Simulation summary

Task: estimate the r2SCAN result for BiAl2S4 (bismuth aluminum sulfide) [P4/nnc] (remark: without LO-TO splitting).
Answer: top optical phonon 528 cm⁻¹